## O interstitial near the Si4O5N2–Si(001) interface, 0.5 Å into the amorphous Si4O5N2 from interface 2, bonded to 2 Si at charge 0
TASK results
remark: one site in one model; shallow levels aren't counted; the defect moves or rebonds away from this site
stable charge state throughout the Si band gap: 0.00 e

## near-interface O vacancy in SiO2/Si(111), 2.5 Å from interface 2 in a-SiO2, coordinated by 2 Si
HISS results
remark: one site in one model; shallow levels aren't counted
stable charge state throughout the Si band gap: 0.00 e

## interstitial H near the interface of HfO2 on Si(001), 0.6 Å into the Si from interface 1, the upper (001) face of Si against HfO2, bonded to 1 O at charge +1, bonded to 1 Hf + 1 Si at charge -1
TASK results
remark: one site in one model; shallow levels aren't counted; its depth differs with its charge
stable charge state throughout the Si band gap: 1 e

## near-interface O vacancy in Al2O3/Si(001), 4.3 Å into the amorphous Al2O3 film, measured from interface 1 (top (001) surface of Si in contact with Al2O3), site with 3-fold coordination to Al
DFT-r2SCAN results
remark: one site in one model; shallow levels aren't counted; includes a wider rearrangement of the stack; a lower structure may be missing
stable charge state throughout the Si band gap: 2 e

## O vacancy with added F near the interface of La-doped HfO2/SiO2 on Si(001), 0.2 Å into the amorphous HfO2 from interface 2, the first interface of SiO2 with HfO2
DFT-r2SCAN results
remark: one site in one model; shallow levels aren't counted
stable charge state throughout the Si band gap: 1 e